First-principles data

* rhombohedral Cu₆Ga [R3̄m]: HISS+SOC computed band gap Eg 0.00 eV
* Hf5ZrC2P2 [Amm2], +1.5% biaxial strain in the (100) plane: DFT-r2SCAN computed band gap Eg 0.00 eV
* La2MoWN6 [R3]: DD-r2SCANH computed band gap Eg 1.85 eV
* LuAuSi [P-6m2]: DFT-PBEsol computed band gap Eg 0.00 eV